compound  space group  system  method  ¹⁷O principal hyperfine coupling constant (smallest in magnitude) [MHz]  intermediate-magnitude principal value of the ¹⁷O hyperfine tensor [MHz]  largest-magnitude principal value of the ¹⁷O hyperfine tensor [MHz]  core correction A1c to the ¹⁷O Fermi-contact hyperfine coupling [MHz]
monoclinic HfO2  P2_1/c, no. 14  Nb on the Hf site next to Si on the Hf site (Nb_Hf–Si_Hf), charge 0, spin 1/2, about C1 symmetry, nucleus: O with 3 Hf at 2.11 to 2.24 Å and 1 Nb at 2.21 Å, 2.21 Å from the atom with the most spin  DFT-HSE06  3.48  5.38  -7.44  1.67